Simulation summary

Calculations on a defect pair of the phosphorus vacancy and silicon substituting for indium in InP (charge +1, spin 1/2, about Cs symmetry, nucleus: In with 4 P at 2.54 to 2.60 Å, 4.02 Å from the atom with the most spin) with HSE06 (remark: the isotropic part lacks core polarization) yield a smallest-magnitude principal value of the ¹¹⁵In hyperfine tensor of 137 MHz, an intermediate-magnitude principal value of the ¹¹⁵In hyperfine tensor of 139 MHz and a ¹¹⁵In HFC tensor principal value of greatest magnitude of 180 MHz.

With HSE06, we obtain for rhodium substituting for gallium in ZnGaInO₄ [P2/m, no. 10] (Ga and Zn ordered in rows, charge -1, spin 1/2, about Cs symmetry, nucleus: In with 6 O at 2.15 to 2.23 Å, 3.63 Å from the atom with the most spin, mean of 2 alike) (remark: the isotropic part lacks core polarization) a smallest-magnitude principal value of the ¹¹⁵In hyperfine tensor of -4.34 MHz, an intermediate-magnitude principal value of the ¹¹⁵In hyperfine tensor of -5.14 MHz and a ¹¹⁵In HFC tensor principal value of greatest magnitude of -5.27 MHz.

Calculations on a defect pair of interstitial fluorine and magnesium substituting for indium in c-In₂O₃ (charge -1, spin 1/2, on the In site with 6 O at a mean 2.18 Å, about C1 symmetry, nucleus: In with 6 O at 2.13 to 2.26 Å, 2.26 Å from the atom with the most spin) with HSE06 (remark: a lower, rearranged state exists; the isotropic part lacks core polarization) yield a smallest-magnitude principal value of the ¹¹⁵In hyperfine tensor of -69.3 MHz, an intermediate-magnitude principal value of the ¹¹⁵In hyperfine tensor of -70.2 MHz and a ¹¹⁵In HFC tensor principal value of greatest magnitude of -77.0 MHz.